First-principles data

| compound | symmetry | system | theory | mean electron effective mass [m_e] |
|---|---|---|---|---|
| AuCu$_{2}$I$_{3}$ | P3m1, no. 156 | - | DFT-LDA | 0.12 |
| MgIn$_{2}$HfO$_{6}$ | P$\bar{3}$m1, no. 164 | under uniaxial strain of +0.75% in the [11$\bar{2}$0] direction | optB88-vdW | 0.31 |